First-principles data

Within WC, BaPtSi3 [I4mm] is found to have a density of electronic states g(E) within roughly 0.2 eV on either side of the Fermi level of 0.339 states/eV per atom.
A (0001)-oriented film of VSi2 (about 11 Å thick, with Mo for the outermost V) was studied in DFT-LDA (remark: doubtful), where its density of electronic states g(E) within roughly 0.2 eV on either side of the Fermi level equals 0.593 states/eV per atom.